DFT results

Compound  Space group  Theory  Remark  Energy of mixing ΔE_mix (reference states: IrAu5 and AgAu5, both in space group C2/m) [meV per atom]
Au10IrAg  #2  DFT (LDA)  doubtful: it includes the strain energy of another functional's geometry  13.17